Q: What does PBEsol give for O$_{6}$Sn$_{2}$Ti (C222)?
A: The ε$_{∞}$ (isotropic average) is 2.985.

Q: What does HSE06 give for a nanosheet of GeS?
A: The calculated largest energy gap near the Fermi level is 1.873 eV and the calculated energy gap between occupied and unoccupied states is 1.873 eV.

Q: What does MACE-MPA-0 (machine-learned potential) give for the neutral gallium vacancy (V$_{Ga}$) in a sheet of GaTe (36-atom simulation cell, Te-rich chemical potentials) (remark: doubtful)?
A: The energy of formation is 0.9 eV.

Task: estimate the LDA result for a nanosheet of S$_{6}$Sn$_{2}$V (C2/m) (number of layers: 2) (remark: doubtful: the cells may differ in a second way, such as a distortion that only some of them made, so their differences needn't come from the stated change).
Answer: electronic DOS in a window of about ±0.2 eV centered on the Fermi energy 0.362 states/eV per atom and near-E$_{F}$ spin polarization 61.45 %

Task: estimate the PBE+D3(BJ) result for a nanosheet of matlockite-type FISr (number of layers: 2).
Answer: electron affinity χ 2.2 eV

Task: estimate the LDA result for selenium at the phosphorus position (Se$_{P}$) (site 3 of 3) in AsIn$_{3}$P$_{2}$ (Pmm2) (1 out of 8).
Answer: calculated energy gap between occupied and unoccupied states 0.000 eV

Task: estimate the PET-OMat-S (machine-learned potential) result for aluminum at the cadmium position (Al$_{Cd}$) in CdTe$_{2}$Zn (P3m1) (1 out of 9).
Answer: energy of substitution 0.3 eV

Q: What does PBEsol give for the (100) surface plane of Cu$_{6}$Pt (C2/m) (film thickness 8.6 Å) (remark: doubtful: it includes the strain energy of another functional's geometry)?
A: The surface energy is 1.7 J m-2.

Q: What does PBEsol give for Cs$_{2}$NbO$_{6}$Sb (Fm$\bar{3}$m)?
A: The volume is 14 Å³ per atom.

Task: estimate the LDA result for the (11$\bar{2}$0) surface plane of AsGa$_{3}$PSb (P3m1) (film thickness 6.1 Å).
Answer: ionization energy 5.2 eV

Q: What does SevenNet-l3i5 (machine-learned potential) give for the neutral hafnium vacancy (V$_{Hf}$) (16-fold site) in Hf$_{3}$Ni$_{2}$Si$_{3}$ (Cmcm) (48 atoms per supercell, pure elements as reference)?
A: The energy of formation is 3.2 eV.

Task: estimate the RPBE result for the (100) surface plane of AlGa$_{4}$P$_{5}$ (I$\bar{4}$m2) (film thickness 5.8 Å).
Answer: calculated lowest direct band-gap energy E$_{dir}$ 0.782 eV

Task: estimate the PET-OMAD-S (machine-learned potential) result for aluminum at the tin position (Al$_{Sn}$) in Si$_{3}$Sn (R$\bar{3}$m) (1 out of 8).
Answer: energy of substitution 0.0 eV

Task: estimate the PBE+D3(BJ) result for HfSTe (P3m1).
Answer: heat of formation -1.2 eV/atom

Q: What does HSE06@PBE give for a nanosheet of MoTe$_{4}$W (Cm) (1 layer thick)?
A: The calculated band-gap energy is 1.6 eV.

Q: What does PBEsol give for the (100) surface plane of As$_{2}$OSr$_{4}$ (I4/mmm) (film thickness 7.2 Å)?
A: The average distance from each atom to its closest neighbor is 2.727 Å, the slab thickness between the outermost nuclei is 5.268 Å and the smallest interatomic separation is 2.409 Å.

Q: What does PBE give for the neutral cesium vacancy (V$_{Cs}$) (next to 1 Br, 6 Cs and 3 P) in BrCs$_{4}$P (R$\bar{3}$m) (24-atom supercell)?
A: The average nearest-neighbor outward relaxation at the defect site is -0.159 Å and the maximum host-atom displacement is 0.545 Å.

Task: estimate the PBEsol result for In substituting for Si (next to 4 Ge) in Si4CGe3 (R3m) (6.25% In).
Answer: electronic DOS in a window of about ±0.4 eV centered on the Fermi energy 0.137 states/eV per atom

Task: estimate the PBE result for the (100) surface plane of MgNi$_{2}$P (Pnma) (film thickness 9.6 Å) (remark: doubtful: it includes the strain energy of another functional's geometry).
Answer: surface energy 1.3 J m-2

Task: estimate the HSE06 result for STeZn$_{2}$ (P$\bar{4}$m2).
Answer: calculated band-gap energy 1.8 eV
In experiments on ZnS0.5Te0.5 (alloy), the band gap is 2.36 eV.

Task: estimate the r2SCAN result for O$_{7}$P$_{2}$V (P2$_{1}$).
Answer: highest spin magnetic moment among all atomic sites 0.810 μ_B

Task: estimate the PBE result for Zn substituting for B in BN (F-43m) (1 in 27).
Answer: energy of substitution 7.3 eV

Q: What does PET-OMat-S (machine-learned potential) give for the (010) surface plane of BaCClNS (P2$_{1}$/m) (film thickness 11.4 Å)?
A: The surface energy is 0.3 J m-2.

Q: What does PBE give for the (010) surface of ZrTi3N4 (C2/m) (7.6 Å film)?
A: The WF is 2.6 eV.